Ni$_6$Cu$_5$Al(001) surface [Immm, No. 71], 5.3 Å thick film; vdW-DF2 (remark: doubtful: it includes the strain energy of another functional's geometry); surface energy 1.3 J/m2
Hf$_3$RhS$_6$(11$\bar{2}$0) surface [R$\bar{3}$, No. 148], 12.1 Å thick film; MACE-MPA-0 (machine-learned potential); surface energy 0.6 J/m2
KFeMo$_2$O$_8$(10$\bar{1}$0) surface [P$\bar{3}$m1, No. 164], 4.9 Å thick film; HSE06 (remark: doubtful: the cell's symmetry or starting geometry may have kept it from a lower structure); surface energy 2.0 J/m2
CaZnSn [F-43m], (110) surface, 7.0 Å film; r2SCAN; surface energy 0.9 J/m2
Ag$_2$Zn$_2$Sn(100) surface [P4/mbm, No. 127], 11.7 Å thick film; vdW-DF3-opt1 (remark: doubtful: it includes the strain energy of another functional's geometry); surface energy 0.8 J/m2
Co2Ga2Ge [P-3m1], (10-10) surface, 3.4 Å film; WC (remark: doubtful: it includes the strain energy of another functional's geometry); surface energy 2.0 J/m2
ScAuZnIn(110) surface [F$\bar{4}$3m, No. 216], 11.7 Å thick film; HSE06 (remark: doubtful: it includes the strain energy of another functional's geometry); surface energy 0.9 J/m2
PdAu$_3$Al(110) surface [C2/m, No. 12], 11.4 Å thick film; BEEF-vdW (remark: doubtful: it includes the strain energy of another functional's geometry); surface energy 1.1 J/m2
TaNb$_4$Se$_2$S$_2$(001) surface [C2/m, No. 12], 6.9 Å thick film; r2SCAN; surface energy 0.8 J/m2
Ta$_3$Al(001) surface [Cmcm, No. 63], 7.0 Å thick film; r²SCAN+SOC; surface energy 2.5 J/m2
γ′-Ni3Al [Pm-3m], (311) surface, 4.2 Å film; r2SCAN (remark: doubtful: it includes the strain energy of another functional's geometry); surface energy 2.6 J/m2
MgCdSSe(010) surface [Cm, No. 8], 8.3 Å thick film; HISS (remark: doubtful: it includes the strain energy of another functional's geometry); surface energy 0.4 J/m2
HfWN(11$\bar{2}$0) surface [P3m1, No. 156], 4.7 Å thick film; r²SCAN+D3(BJ); surface energy 2.7 J/m2
Zr$_3$N$_2$(11$\bar{2}$0) surface [R3m, No. 160], 8.0 Å thick film; r²SCAN+SOC (remark: doubtful: it includes the strain energy of another functional's geometry); surface energy 2.2 J/m2
Mn$_2$CoSn(110) surface [F$\bar{4}$3m, No. 216], 6.3 Å thick film; optPBE-vdW (remark: doubtful: it includes the strain energy of another functional's geometry); surface energy 1.6 J/m2
Nb$_2$W$_8$Mo(100) surface [C2/m, No. 12], 15.6 Å thick film; r²SCAN+SOC (remark: doubtful: it includes the strain energy of another functional's geometry); surface energy 3.5 J/m2